Calculated properties

Calculations on Ge2HfMn [Pbam] with r²SCAN yield a net moment of 0.00 μB/atom.
Calculations on C8H18O4S4 [C2/c] with r2SCAN+rVV10 yield a distance to the next valence band of 0.00 eV.
With r²SCAN, we obtain for AgHfInPd [F-43m] an energy of formation of -0.41 eV/atom.
With r2SCAN+U+rVV10 shifted to the HSE06 gap, we obtain for Mn(CO3)2 [R-3] a refractive index at 589 nm (across c) of 2.52 and a refractive index at 589 nm (along c) of 1.94.